Simulation summary

With HSE, we obtain for the (110) surface of ScHfIrCo (No. 216) (6.7 Å thick) (remark: doubtful: it includes the strain energy of another functional's geometry) a γ$_{surf}$ of 2.10 J/m^2. Calculations on Sb$_{\mathrm{Si}}$ in NiSi (No. 59) (substitution level 1/16) with r²SCAN yield a lattice parameter a of 3.167 Å, a lattice constant b of 3.167 Å, a lattice constant c of 4.685 Å, a doped-site bond distance d$_{avg}$, averaged over the 6 nearest neighbours of 2.488 Å and an atomic volume change ΔΩ/Ω$_0$ of 3.867 %. Calculations on the (010) surface of AuZn$_5$ (No. 11) (8.0 Å thick) with AM05 yield a work function of 3.49 eV. With MACE-MPA-0 (machine-learned potential), we obtain for LaPd$_2$ZnHg (No. 22) a Voigt–Reuss–Hill shear modulus of 14.66 GPa, a Hill-averaged Young's modulus of 41.27 GPa, a ΔE$_{mix}$ vs. I4/mmm LaPd$_2$Zn$_2$ and I4/mmm LaPd$_2$Hg$_2$ of 19.07 meV/atom, a ν$_H$ of 0.407, a polycrystalline longitudinal sound velocity of 3.119 km/s and a polycrystalline shear wave velocity of 1.234 km/s. Calculations on the (001) surface of SnGe$_2$ (No. 74) (12.0 Å thick hydrogen-passivated film) with LDA yield a work function of 4.38 eV. With LDA, we obtain for the (110) surface of Co$_3$Zn (No. 123) (3.6 Å thick) a net magnetization of 1.21 μB per atom. Calculations on Ir substituting for Ag (site 2 of 2) in Ag2ZnSiO4 (Pc) (1 in 8) with r²SCANh yield a calculated widest band gap in the vicinity of the Fermi level of 1.292 eV and a calculated electronic gap between occupied and empty levels of 1.292 eV. With optB86b-vdW, we obtain for Ba substituting for Ac in Na2AcBiSe4 (P2/m) (1 in 4) a calculated widest band gap in the vicinity of the Fermi level of 1.409 eV and a calculated electronic gap between occupied and empty levels of 0.000 eV. With HSE12s, we obtain for the (110) surface of CoPdNi$_2$ (No. 123) (9.1 Å thick) a calculated energy gap of 0.00 eV. With HSE, we obtain for Sc$_{\mathrm{Ag}}$ in chalcopyrite AgInS$_2$ (substitution level 1/8) (remark: doubtful: the moment doesn't fit the electron count, so bands are partly filled on this k-mesh) a calculated widest band gap in the vicinity of the Fermi level of 1.240 eV, a calculated electronic gap between occupied and empty levels of 0.000 eV, a total spin moment per cell of 1.25 μ_B and a maximum spin magnetic moment on a single atom of 0.248 μ_B. Experiment gives undoped AgInS2 (chalcopyrite, I-42d) a band gap of 1.9 eV (direct, at unspecified low temperature, electroreflectance). With v2-sregTM, we obtain for Te$_{\mathrm{P}}$ (site 2 of 3) in In$_6$N$_2$P$_3$Sb (No. 6) (substitution level 1/6) an electronic density of states near the Fermi level (within about 0.4 eV) of 0.154 states/eV per atom. With optB86b-vdW, we obtain for Ta$_{\mathrm{Cu}}$ in PtCu$_3$ (No. 221) (substitution level 1/24) an electronic density of states near the Fermi level (within about 0.4 eV) of 0.325 states/eV per atom.